Computed values

Task: estimate the r2SCAN result for MgCN2 (R-3m).
Answer: static relative permittivity 8

Task: estimate the r2SCAN+rVV10 result for ScLaS₃ (No. 62).
Answer: static relative permittivity 21

Q: What does r2SCAN+D4 give for Li₄SeBr₂ (No. 160)?
A: The static relative permittivity is 8.

Task: estimate the r2SCAN result for MoTeO₆ (No. 2).
Answer: static relative permittivity 22